crystal & case & theory & remark & ΔE_elec of Int1 (incoming non-aqua ligand coordinated to the metal, bond not yet cleaved) relative to infinitely separated reactants [kJ mol⁻¹] \\
\hline
the aqueous cleavage of the Al-O bond of Al(OH)2(H2O)-OSi(OH)3 (a cluster model of a silicate of Al) by NH3 & 3 further explicit waters, etchant at 1 mol/L, a path on which the metal first binds the new group & ωB97M-V/SMD//B3LYP-D4 & this method missed its lab check; includes the metal's uptake of water; the metal may hold too few waters; forms with a further bridge, which can be much lower, were left out & -104.3 \\